Simulation summary

GeAs4Te5 in P3m1 by r²SCAN+rVV10 => ρ_calc 6.08 g/cm³, energy relative to competing phases 60 meV/atom, crystal binding energy relative to isolated atoms 2.84 eV per atom
Rb₂ZnSiS₄ in I-42m by r²SCAN+rVV10 => ρ_calc 3.38 g/cm³, energy relative to competing phases 56 meV/atom, crystal binding energy relative to isolated atoms 3.74 eV per atom
KNaV₂O₆ in C2/c by r²SCAN => ρ_calc 2.91 g/cm³, crystal binding energy relative to isolated atoms 5.37 eV per atom
CuCoF6 in P21/c by r²SCAN+U => ρ_calc 4.27 g/cm³, energy relative to competing phases -10 meV/atom
NCl5 in R3m by r²SCAN+D4 => ρ_calc 2.06 g/cm³
LuMn₆GaSi₅ in P4mm by r²SCAN => ρ_calc 6.74 g/cm³, energy relative to competing phases 89 meV/atom, crystal binding energy relative to isolated atoms 4.18 eV per atom, electronic density of states at the Fermi level N(EF) 0.45 per eV per atom
CsGaS₂-mC16 in C2/c by GGA-PBE => ρ_calc 3.34 g/cm³, energy relative to competing phases -62 meV/atom, crystal binding energy relative to isolated atoms 3.44 eV per atom
TiNi in I4/mmm by r²SCAN => ρ_calc 6.60 g/cm³, energy relative to competing phases 47 meV/atom, crystal binding energy relative to isolated atoms 5.02 eV per atom, electronic density of states at the Fermi level N(EF) 1.02 per eV per atom; vs observed: TiNi (austenite, Pm-3m): density 6.45 g/cm³ (typical value for wire)